r²SCAN+rVV10 gives the band of the bend of CH bonded to two C and Mo (mixed with the bend of CH bonded to two C and two Mo; the 2nd highest in wavenumber of 6 such; one mode per cell) at the reacting site after the step aniline → NHPh* + H* (aniline dissociates at a bond to H) on clean (110) surface of molybdenum (1.1 nm² supercell) (remark: such values missed their lab check in r2SCAN+rVV10; the product may have lower forms) a harmonic wavenumber of 1263 cm⁻¹ and a harmonic frequency of the deuterated isotopologue (D replacing H) of 993 cm⁻¹.